DFT results

compound	symmetry	case	method	remark	result
PbMnF6	P-1, No. 2	using the MnSnF6 cell parameters	HSEsol	-	net magnetization 0.00 Bohr magnetons per atom
InAu6Sr2	Fm-3m, No. 225	P = 1.5 GPa	DFT-r2SCAN	-	a-axis lattice constant 9.452 Å; ρ_calc 11.58 g/cm3; nearest-neighbor distance averaged over all atoms 2.844 Å; d_min(Au–first shell) 2.697 Å; maximum first-shell Au–neighbour separation r_max 2.870 Å; ΔV/V -1.971 %
HfNb5CrN7	I4mm	-	MACE-MPA-0 (machine-learned potential)	-	average volume per atom 10.9 Å³/atom
Mg4CdS2Se3	I-4m2, No. 119	-	PBEsol+D3(BJ)	without LO-TO splitting	highest-frequency Γ mode without LO–TO splitting 381 1/cm
C5H12O4	I-4, No. 82	-	v2-sregTM	-	me* 0.84 mₑ
PbGe2Se3	P2_1/m, No. 11	-	DFT-PBEsol	-	average volume per atom 23.9 Å³/atom
MoRuCoAl	Pmmm	-	DFT-PBEsol	-	MAE per atom (> 0 for easy axis) 0.078 meV/atom; Ku 0.939 MJ/m³; element-resolved orbital moment for the most magnetic element 0.058 μ_B; ν (Hill average) 0.337; polycrystalline longitudinal elastic wave velocity vl 6.325 km/s; aggregate shear-wave velocity VS 3.137 km/s
LiHf2Cl6	P-31m	at 1.5 GPa	BLYP	-	electronic density of states near the Fermi level (within about 0.2 eV) 0.877 states/eV per atom
MoSrSe4	I4_1/amd, No. 141	-	DFT-HSE06	-	formation energy per atom -0.86 eV per atom
GaAl5In2Te4S4	Cm, No. 8	-	r²SCAN+D3(BJ)	-	calculated minimum direct energy gap 0.303 eV
AlLuSi2	P-3m1, No. 164	-	DFT-r2SCAN	-	wavenumber of the lowest-lying optical phonon at the Brillouin zone centre (negative if imaginary) 72.86 1/cm
RuCo2AlC	P4/mmm	-	PBEsol+DMFT	-	maximum long-time d-shell magnetic moment in the paramagnetic phase 0.313 μ_B; max. instantaneous d moment 1.478 μ_B; quasiparticle mass enhancement 1.637